Crystal; Space group; Case; Theory; Remark; Result
Hf₄InN₃; #194; -; DFT (r2SCAN); -; "lattice constant a 3.210 Å; lattice constant c 25.34 Å"
ScMnCo₂C; #10; neutral v_C, 30-atom simulation cell; hybrid DFT (HSE06); -; "density of states within about 0.4 eV of the Fermi level 0.170 states/eV per atom; spin polarisation near the Fermi level 19.39 %; net spin moment of the cell 34.69 μB; largest spin moment on one atom 3.323 μB"
Hf₃TaNi₂; #42; (110) slab, 8.8 Å thick; DFT-PBEsol; -; density of states within about 0.2 eV of the Fermi level 1.052 states/eV per atom
Ga₆Al₂P₃As₅; #6; neutral As_Al (site 2 of 2), 32-atom host supercell, chemical potentials taken from the elemental phases; DFT-PBEsol; -; defect formation energy 2.35 eV
Sr₂CaPbS₄; #10; neutral Ca_Sr (site 1 of 2), 32-atom simulation cell; hybrid DFT (HSE06); -; "calculated widest gap near the Fermi level 3.141 eV; calculated gap between filled and empty levels 3.141 eV"
Hf₃ZrGaSi; #5; -; DFT-PBEsol; -; energy of formation -0.63 eV/atom
V6Fe7; R-3m; (10-11) surface, 11.8 Å film; r2SCAN+rVV10; doubtful; "density of states within about 0.2 eV of the Fermi level 0.932 states/eV per atom; spin polarisation near the Fermi level -6.91 %; largest spin moment on one atom 3.166 μB"
KAsSeO₆; #149; -; DFT-PBEsol; -; bulk modulus 68 GPa
YScCu2Ga2; P-3m1; In substituting for Ga, 1 in 12; DFT (r2SCAN); -; "lattice constant a 4.278 Å; lattice constant c 6.812 Å; mean distance from the doped site to its 3 nearest neighbours 2.561 Å; change in volume per atom 1.193 %"
Ti₄Co; #87; (100) slab, 3.5 Å thick; hybrid DFT (HSE06); -; density of states within about 0.2 eV of the Fermi level 0.639 states/eV per atom
Ba₂HfMoO₆; #225; neutral v_Hf, 40-atom simulation cell; DFT (r2SCAN); -; "mean outward shift of the defect site's first shell of neighbours 0.199 Å; largest shift of a host atom 0.199 Å"
Zr₆AuAg; #139; neutral v_Au, 32-atom simulation cell; hybrid DFT (HSE06); -; density of states within about 0.4 eV of the Fermi level 0.682 states/eV per atom
Rh₂NiAl₃; #123; -; DFT-PBEsol; -; volume 12.7 Å³/atom
Sc2ZrGaN; P4/mmm; neutral Sc vacancy, 30-atom cell; HSE12s+SOC; -; density of states within about 0.4 eV of the Fermi level 0.401 states/eV per atom
MgHfPtPd; #216; -; HISS; -; "density of states within about 0.2 eV of the Fermi level 0.404 states/eV per atom; mean Fermi velocity 7.850 10⁵ m/s"
K₂PbZrSe₄; #10; P_Se (6-fold site), 1 in every 16 substituted; hybrid DFT (HSE06); doubtful: it includes the strain energy of another functional's geometry; substitution energy 2.10 eV
Rb₂LiCrI₆; -; (10-10)-oriented film, approximately 14 Å thick, indexed in the ordered unit cell, with Br on the outermost I sites; SOGGA; -; electron affinity 3.87 eV
Sn₃Ge₃Si; #44; neutral Siᵢ, 28-atom host supercell, chemical potentials taken from the elemental phases; r2SCAN+SOC; doubtful: it includes the strain energy of another functional's geometry; defect formation energy 2.55 eV
RuNi; #156; (11-20) slab, 6.6 Å thick; DFT (r2SCAN); -; density of states within about 0.2 eV of the Fermi level 1.639 states/eV per atom
Zr3AlC; Cmcm; neutral Al-on-Zr antisite (14-fold site), 30-atom cell; DFT (r2SCAN); -; largest shift of a host atom 0.168 Å
In2SeS; Pmn21; sheet, 1 layer; TASK; -; electron affinity 3.69 eV
Ga6AsSb5; R3; Al substituting for Ga (site 4 of 4), 1 in 12; DFT-PBEsol; -; substitution energy 0.03 eV
scheelite-type scandium orthovanadate; #88; Hf_V, 1 in every 10 substituted; DFT (r2SCAN); -; "net spin moment of the cell 1 μB; largest spin moment on one atom 0.112 μB"
ScCuSe₂; #12; (110) slab, 11.1 Å thick; HSE12s; -; electron affinity 3.85 eV